BEEF-vdW gives the Zn_Au defect in Pt2Au2Cu3 (P-1, no. 2) (1 in 8) (remark: doubtful: it includes the strain energy of another functional's geometry) a substitution energy of -0.73 eV. HSE06 hybrid DFT predicts that a (100) slab of BaIn2Te4 (I422, no. 97) (8.5 Å film) has a calculated E_gap of 2.29 eV.